DFT results

Crystal, Space group, System, Theory, Remark, ΔEf [eV]
delafossite CuScO2, R-3m, "neutral Sc vacancy, 28-atom cell, from the pure elements", DFT (PBEsol), -, 10.54
LiCoAs, P4/nmm, "neutral As-on-Co antisite (AsCo), 24-atom supercell, referenced to the pure elements", DFT (LDA), doubtful: it includes the strain energy of another functional's geometry, 1.60
Hg₃Zn₂SeTe₄, Cm, "neutral interstitial Cu atom (Cuᵢ), 30-atom supercell, referenced to the pure elements", DFT (PBE), doubtful: it includes the strain energy of another functional's geometry, 1.37
NaLiNb2O6, R3, "neutral Na-on-Li antisite, 40-atom cell, from the pure elements", MACE-MPA-0 (machine-learned potential), -, 0.30
α-sodium aluminate, R3̄m, "neutral Na-on-Al antisite (NaAl), 28-atom supercell, +1.2% in-plane biaxial strain, (0001)-oriented in the ordered crystal's frame, pure-element reservoirs", DFT (PBE), -, 8.06
CaAg₂P₂, I4/mmm, "neutral missing Ag atom (VAg), 25-atom supercell, referenced to the pure elements", DFT (PBE), -, -0.33
ScInAl₂N₄, P3m1, "neutral missing Al atom (VAl) (site 2 of 2), 32-atom supercell, referenced to the pure elements", DFT (PBE), -, 8.25
MgCdSSe, P3m1, "neutral Cd vacancy, 36-atom cell, from the pure elements", PET-OMat-S (machine-learned potential), -, 3.18
HfSiC₂, R3m, "neutral interstitial F atom (Fᵢ), 28-atom supercell, referenced to the pure elements", DFT (PBE), doubtful: it includes the strain energy of another functional's geometry, -1.06
RuB₂ (ruthenium diboride), Pmmn, "neutral interstitial H atom (Hᵢ), boron-rich, 24 atoms/cell", DFT (PBEsol), -, 1.34
LaScAl₂O₆, Imm2, "neutral Sc-on-La antisite (ScLa), 40-atom supercell, referenced to the pure elements", PET-OMat-S+D3(BJ) (machine-learned potential), -, 0.84
MgZn₂S₃, P3m1, "neutral missing Zn atom (VZn) (site 2 of 2), 24-atom supercell, referenced to the pure elements", SevenNet-l3i5 (machine-learned potential), -, 4.30